Computed values

Formula  Symmetry  Case  Method  Remark  Surface energy [J/m²]
Na2NdP5O15(1 0 -1) surface  Cc  -  r²SCAN  perhaps lowered by a distortion  0.9
Sr2Au6Ge3  P-62m  (10-11) surface  r²SCAN  -  0.8
RbCeTe2(0001) surface  R-3m  -  r2SCAN+rVV10  -  0.5
FeCo2B(2 1 0) surface  Pnma  -  r²SCAN  -  2.7
BiIrSe(2 1 0) surface  P213  -  r²SCAN  -  1.0
MgAg2(1 1 0) surface  Cmcm  -  r²SCAN  -  1.0
NbW4  R-3m  (0001) surface  r²SCAN  -  3.6
Hg2CdZnS4(0 0 1) surface  I-42m  -  r2SCAN+rVV10  -  0.4
LaHgSn2(2 1 1) surface  P4/mmm  -  r²SCAN  -  0.7
Ti5Sn3O(0001) surface  P63/mcm  -  r²SCAN  -  1.4
SrCaLaBiO6(1 1 0) surface  P21  -  r²SCAN  -  1.2
B1 SrS(1 0 0) surface  -  -  r2SCAN+rVV10  -  0.6
Cu2HgSiSe3S(1 1 0) surface  Cm  -  r2SCAN+rVV10  -  0.5
Fe10Al6B(3-1-21) surface  P-31m  -  r²SCAN  -  1.9
MgTe2O5(0 0 1) surface  Pbcn  -  r²SCAN  -  0.4
HfZrC(2 0 1) surface  C2/m  -  r²SCAN  -  2.0
Sc3Ni4Si4(0 0 1) surface  Immm  NSP calculation  r2SCAN+rVV10  -  2.0
BaMg10Ag2(1 3 3) surface  Fmmm  -  r²SCAN  -  0.8
Y2MgGa2(2 0 1) surface  P4/mbm  -  r²SCAN  -  1.1
BaSrCoN2(3 1 -2) surface  C2/m  -  r²SCAN  -  0.5
Tc3Fe13(0 0 1) surface  Amm2  -  r²SCAN  -  2.7
CaIn5O8  F-43m  (111) surface  r²SCAN  -  0.8
La2Pt4Ga3(1 3 1) surface  Cmce  -  r²SCAN  perhaps lowered by a distortion  1.1
Na6GaGe2  R-3m  (10-11) surface  r2SCAN+rVV10  perhaps lowered by a distortion  0.4
Co7Al3(1 1 0) surface  P4/mmm  -  r²SCAN  -  2.3
ThP2S6(2 1 0) surface  P42/m  -  r2SCAN+rVV10  -  0.4
Y2S(0 0 1) surface  P4/nmm  -  r²SCAN  -  0.7
Sr3CrSe5(11-20) surface  P63/mcm  -  r²SCAN  -  0.5
α-BaZn2As2(1 0 2) surface  Pnma  -  r²SCAN  -  0.7
AgHg2BSe4(2 1 1) surface  I-4  -  r²SCAN  -  0.2
Y2ZrO5(0 1 3) surface  P21/c  -  r²SCAN  -  1.1
Mg2IrCu3(0001) surface  R-3m  -  r²SCAN  -  1.5